Calculated properties

PBE+D3(BJ) run on CsCl-type AuLi finished: C44 = 47.85 GPa, Poisson's ratio (Voigt–Reuss–Hill average) = 0.401
GGA-PBEsol run on CoAuGa2Al2 (R-3m) (remark: doubtful: it includes the strain energy of another functional's geometry) finished: heat of formation = -0.28 eV atom⁻¹
WC run on Ru₂CaSrO₆ (I4̄2m) finished: density of states within about 0.2 eV of the Fermi energy = 0.494 states/eV per atom, spin polarisation in the vicinity of the Fermi level = -31.52 %, maximum local spin moment = 0.968 μ_B
GGA-PBEsol run on Be₂Na₂O₃ (P2₁/c), shear strain of +2.25% between the [001] and [010] directions finished: strain-induced change in total energy = 1.207 meV atom⁻¹, shearing stress = 1.912 GPa
PET-OMat-S (machine-learned potential) run on Mg₃CTe (Pm3̄m), +1.6% isotropic strain within the (001) plane finished: volume per atom = 18.5 Å3/atom
PBE+D3(BJ) run on W₄S₅Se₃ (P3m1), -1.5% isotropic strain within the (0001) plane finished: directional harmonic mean hole mass ⟨1/mh*⟩⁻¹ = 0.955 m_0, strain-induced change in total energy = 7.881 meV atom⁻¹, average in-plane stress (tensile positive) = -4.477 GPa
DFT-LDA run on ReW₂NbSe₈ (P3m1), shear strain of +4.5% between the [112̄0] and [11̄00] directions finished: calculated energy band gap = 0.00 eV
GGA-PBEsol run on Al₂AsSb (R3m) finished: B0 = 61 GPa
DFT-LDA run on Hg₂SnSeTe₂ (P3̄m1) finished: density of states within about 0.2 eV of the Fermi energy = 0.265 states/eV per atom
GGA-PBEsol run on Ba₂STe (R3̄m), +0.75% isotropic strain within the (0001) plane (remark: without LO-TO splitting) finished: highest optical phonon frequency at Γ = 166 cm-1
PBE+U run on Re₂EuSiC (Cmcm) finished: calculated lowest unoccupied minus highest occupied band energy on the Brillouin-zone sampling grid (can exceed the band gap, 0 if smaller than 0.1 eV) = 0.00 eV
revPBE+D3(BJ) run on CuPt-ordered Ga₂AsSb finished: heat of formation = -0.14 eV atom⁻¹